DFT results

| Crystal | Case | Method | Remark | Result |
|---|---|---|---|---|
| amorphous indium gallium zinc oxide with an atomic ratio of In:Ga:Zn = 3:2:1 | O atom (bonded to 1 In, 1 Ga and 1 Zn; 3.33 Å from the defect) at interstitial H (charge -1; as H on metal; nearest metals In at 1.8 Å, In at 2.2 Å, Ga at 3.0 Å, Zn at 3.6 Å and In at 3.7 Å) | HSE06 on r²SCAN geometries | such values missed their lab check; a learned potential made the glass; usually not the lowest form at this charge; includes a lasting rearrangement of the glass | quadrupole coupling C_Q of ¹⁷O 6.33 MHz |
| indium gallium oxide (amorphous, 1 In per 2 Ga) | O atom (bonded to 2 In and 1 Ga at 1.79 to 2.15 Å), no defects, quench #8 | LAK on r²SCAN geometries | such values missed their lab check; a learned potential made the glass | quadrupole coupling C_Q of ¹⁷O 4.39 MHz |
| amorphous In-Zn oxide (In:Zn = 5:1) | O atom (bonded to 2 In and 2 Zn at 1.94 to 2.24 Å), defect-free, quenched sample 7 | LAK on r²SCAN geometries | such values missed their lab check; a learned potential made the glass | quadrupole coupling C_Q of ¹⁷O -1.72 MHz |
| indium zinc oxide (amorphous, 1 In per 2 Zn) | O atom (bonded to 2 In and 2 Zn; 3.46 Å from the defect) at an O vacancy (charge +2; the missing O was bonded to 5 Zn; nearest metals Zn at 2.0 Å, Zn at 2.1 Å, Zn at 2.1 Å, Zn at 2.5 Å and Zn at 2.5 Å) | LAK on r²SCAN geometries | such values missed their lab check; a learned potential made the glass; includes a lasting rearrangement of the glass; the sign means little, as η is near 1 | quadrupole coupling C_Q of ¹⁷O -1.91 MHz |
| gallium zinc oxide (amorphous, 5 Ga per 1 Zn) | O atom (bonded to 3 Ga; 2.67 Å from the defect) at interstitial H (charge -1; as a hydroxyl; nearest metals Ga at 2.4 Å, Ga at 2.5 Å, Ga at 2.8 Å, Ga at 3.0 Å and Ga at 3.2 Å) | LAK on r²SCAN geometries | such values missed their lab check; a learned potential made the glass; metals trap two of the electrons; includes a lasting rearrangement of the glass | quadrupole coupling C_Q of ¹⁷O 4.68 MHz |
| amorphous indium gallium zinc oxide with an atomic ratio of In:Ga:Zn = 1:3:2 | O atom (bonded to 1 Ga and 2 Zn; 3.11 Å from the defect) at interstitial H (charge -1; as H on metal; nearest metals Ga at 1.8 Å, Zn at 1.8 Å, Zn at 2.8 Å, In at 2.9 Å and Ga at 3.1 Å) | r²SCAN | such values missed their lab check; a learned potential made the glass; usually not the lowest form at this charge | quadrupole coupling C_Q of ¹⁷O 5.29 MHz; field-gradient asymmetry η 0.12 |
| indium zinc oxide (amorphous, 1 In per 5 Zn) | O atom (bonded to 4 Zn; 3.06 Å from the defect) at an O vacancy holding one H (charge -1; as H on metal; the missing O was bonded to 2 In and 2 Zn; nearest metals Zn at 1.8 Å, In at 2.3 Å, In at 2.4 Å, Zn at 2.7 Å and Zn at 3.6 Å) | r²SCAN | such values missed their lab check; a learned potential made the glass; it may ionize in a larger cell; metals trap two of the electrons, and in HSE06 such forms are almost never as stable as charge +1 | quadrupole coupling C_Q of ¹⁷O -2.30 MHz; field-gradient asymmetry η 0.26 |
| amorphous indium gallium zinc oxide with an atomic ratio of In:Ga:Zn = 2:1:3 | O atom (bonded to 3 In and 2 Zn; 2.65 Å from the defect) at an O vacancy holding one H (charge -1; as H on metal; the missing O was bonded to 1 In and 3 Zn; nearest metals In at 1.6 Å, Zn at 2.0 Å, Zn at 2.0 Å, Zn at 2.2 Å and Zn at 3.1 Å) | LAK on r²SCAN geometries | such values missed their lab check; a learned potential made the glass; it may ionize in a larger cell; metals trap two of the electrons, and in HSE06 such forms are almost never as stable as charge +1 | quadrupole coupling C_Q of ¹⁷O -2.42 MHz |
| amorphous In-Ga-Zn oxide (In:Ga:Zn = 2:3:1) | O atom (bonded to 3 Ga; to 3 Ga and 1 Zn without the defect; 2.47 Å from the defect) at an O vacancy holding one H (charge -1; as H on metal; the missing O was bonded to 3 In and 1 Ga; nearest metals Ga at 2.0 Å, In at 2.3 Å, In at 2.3 Å, In at 2.4 Å and Ga at 2.8 Å) | HSE06 on r²SCAN geometries | such values missed their lab check; a learned potential made the glass; it may ionize in a larger cell; metals trap two of the electrons, and in HSE06 such forms are almost never as stable as charge +1; includes a lasting rearrangement of the glass | quadrupole coupling C_Q of ¹⁷O 4.65 MHz |
| gallium zinc oxide (amorphous, 1 Ga per 5 Zn) | O atom (bonded to 3 Zn; to 4 Zn without the defect; 3.64 Å from the defect) at interstitial H (charge -1; as a hydroxyl; nearest metals Zn at 2.5 Å, Zn at 2.5 Å, Zn at 2.6 Å, Zn at 2.6 Å and Zn at 2.9 Å) | HSE06 on r²SCAN geometries | such values missed their lab check; a learned potential made the glass; it may ionize in a larger cell; metals trap two of the electrons, and in HSE06 such forms are almost never as stable as charge +1; includes a lasting rearrangement of the glass | quadrupole coupling C_Q of ¹⁷O 3.35 MHz |
| indium gallium oxide (amorphous, 1 In per 5 Ga) | O atom (bonded to 3 Ga at 1.84 to 1.95 Å) (the higher in coupling of 2 such), no defects, quench #7 | r²SCAN with semicore states | such values missed their lab check; a learned potential made the glass | quadrupole coupling C_Q of ¹⁷O 5.40 MHz |
| a-InGaZnO$_4$ (low density, 5.24 g/cc) | O atom (bonded to 2 In and 1 Ga; 3.15 Å from the defect) at an O vacancy (charge +2; the missing O was bonded to 1 In and 2 Ga; nearest metals Ga at 2.0 Å, In at 2.6 Å, Zn at 2.8 Å, Ga at 2.8 Å and Ga at 3.2 Å) | LAK on r²SCAN geometries | such values missed their lab check; a learned potential made the glass; includes a lasting rearrangement of the glass | quadrupole coupling C_Q of ¹⁷O 3.93 MHz |
| gallium zinc oxide (amorphous, 2 Ga per 1 Zn) | O atom (bonded to 2 Ga and 2 Zn at 1.85 to 2.36 Å), no defects, quench #3 | r²SCAN with semicore states | such values missed their lab check; a learned potential made the glass | quadrupole coupling C_Q of ¹⁷O -4.23 MHz |
| amorphous indium gallium zinc oxide with an atomic ratio of In:Ga:Zn = 2:1:2 | O atom (bonded to 1 Ga and 2 Zn; 2.98 Å from the defect) at interstitial H (charge -1; as H on metal; nearest metals Ga at 1.7 Å, In at 1.8 Å, Zn at 3.0 Å, In at 3.0 Å and Zn at 3.1 Å) | HSE06 on r²SCAN geometries | such values missed their lab check; a learned potential made the glass; usually not the lowest form at this charge; includes a lasting rearrangement of the glass | quadrupole coupling C_Q of ¹⁷O 2.74 MHz |
| amorphous indium gallium zinc oxide with an atomic ratio of In:Ga:Zn = 3:1:1 | O atom (bonded to 2 In, 1 Ga and 1 Zn; 2.54 Å from the defect) at an O vacancy with one H 2.2 Å away (charge -1; as H on metal; the missing O was bonded to 2 In and 1 Zn; the metals nearest to the vacant site are In at 1.6 Å, Zn at 1.7 Å, In at 2.4 Å, Ga at 3.3 Å and In at 3.5 Å) | HSE06 on r²SCAN geometries | such values missed their lab check; a learned potential made the glass; it may ionize in a larger cell; metals trap two of the electrons, and in HSE06 such forms are almost never as stable as charge +1 | quadrupole coupling C_Q of ¹⁷O -3.45 MHz |
| amorphous indium gallium zinc oxide with an atomic ratio of In:Ga:Zn = 1:4:1 | O atom (bonded to 3 Ga; to 1 In and 2 Ga without the defect; 2.32 Å from the defect) at an O vacancy holding two H (charge 0; as two H on metals; the missing O was bonded to 1 In, 1 Ga and 2 Zn; nearest metals Zn at 1.9 Å, Zn at 2.0 Å, In at 2.2 Å, Ga at 2.3 Å and Ga at 3.6 Å) | LAK on r²SCAN geometries | such values missed their lab check; a learned potential made the glass; includes a lasting rearrangement of the glass | quadrupole coupling C_Q of ¹⁷O 3.71 MHz |
| amorphous In-Ga-Zn oxide (In:Ga:Zn = 1:2:1) | O atom (neighbours Ga at 1.82 Å (which has 4 O), Ga at 1.89 Å (4 O), Ga at 2.23 Å (5 O); 3.09 Å from the defect) at an O vacancy holding one H (charge -1; as H on metal; the missing O was bonded to 1 In and 2 Zn; nearest metals Zn at 1.7 Å, Zn at 1.9 Å, In at 2.3 Å, Ga at 3.3 Å and Ga at 3.7 Å) | r²SCAN | such values missed their lab check; a learned potential made the glass; metals trap two of the electrons, and in HSE06 such forms are almost never as stable as charge +1 | quadrupole coupling C_Q of ¹⁷O 4.30 MHz; field-gradient asymmetry η 0.69 |
| amorphous Ga-Zn oxide (Ga:Zn = 1:1) | O atom (bonded to 1 Ga and 2 Zn; 3.76 Å from the defect) at an O vacancy (charge 0; the missing O was bonded to 1 Ga and 3 Zn; nearest metals Zn at 1.4 Å, Zn at 1.8 Å, Zn at 2.1 Å, Ga at 2.2 Å and Ga at 3.5 Å) | r²SCAN | such values missed their lab check; a learned potential made the glass | quadrupole coupling C_Q of ¹⁷O 5.03 MHz; field-gradient asymmetry η 0.24 |
| amorphous indium gallium zinc oxide with an atomic ratio of In:Ga:Zn = 5:1:6 | O atom (bonded to 3 In and 1 Zn at 2.00 to 2.28 Å), no defects, quench #5 | LAK on r²SCAN geometries | such values missed their lab check; a learned potential made the glass; the sign means little, as η is near 1 | quadrupole coupling C_Q of ¹⁷O 1.64 MHz |
| amorphous Ga-Zn oxide (Ga:Zn = 1:2) | O atom (bonded to 1 Ga and 2 Zn at 1.84 to 1.98 Å), defect-free, quenched sample 6 | LAK on r²SCAN geometries | such values missed their lab check; a learned potential made the glass | quadrupole coupling C_Q of ¹⁷O 4.10 MHz |
| amorphous In-Ga-Zn oxide (In:Ga:Zn = 10:1:1) | O atom (bonded to 3 In and 1 Zn; 3.46 Å from the defect) at an O vacancy (charge 0; the missing O was bonded to 4 In; nearest metals In at 1.8 Å, In at 2.0 Å, In at 2.4 Å, In at 2.7 Å and In at 3.9 Å) | r²SCAN | such values missed their lab check; a learned potential made the glass | quadrupole coupling C_Q of ¹⁷O 4.76 MHz; field-gradient asymmetry η 0.12 |
| amorphous In-Ga-Zn oxide (In:Ga:Zn = 5:1:3) | O atom (bonded to 3 In; 3.56 Å from the defect) at interstitial H (charge -1; as a hydroxyl; nearest metals Zn at 2.3 Å, Zn at 2.4 Å, In at 2.5 Å, Zn at 2.7 Å and Ga at 2.8 Å) | LAK on r²SCAN geometries | such values missed their lab check; a learned potential made the glass; the structure isn't a minimum in HSE06; it may ionize in a larger cell; metals trap two of the electrons, and in HSE06 such forms are almost never as stable as charge +1; includes a lasting rearrangement of the glass | quadrupole coupling C_Q of ¹⁷O 4.20 MHz |
| a-In$_2$O$_3$ | O atom (bonded to 3 In; 3.03 Å from the defect) at interstitial H (charge -1; as H on metal; nearest metals In at 1.9 Å, In at 2.0 Å, In at 2.8 Å, In at 3.0 Å and In at 3.3 Å) | LAK on r²SCAN geometries | such values missed their lab check; a learned potential made the glass; usually not the lowest form at this charge | quadrupole coupling C_Q of ¹⁷O 4.94 MHz |
| indium zinc oxide (amorphous, 1 In per 1 Zn) | O atom (bonded to 1 In and 3 Zn; 3.45 Å from the defect) at an O vacancy (charge +2; the missing O was bonded to 1 In and 2 Zn; nearest metals Zn at 2.0 Å, Zn at 2.1 Å, In at 2.2 Å, Zn at 3.4 Å and Zn at 3.6 Å) | LAK on r²SCAN geometries | such values missed their lab check; a learned potential made the glass | quadrupole coupling C_Q of ¹⁷O 2.57 MHz |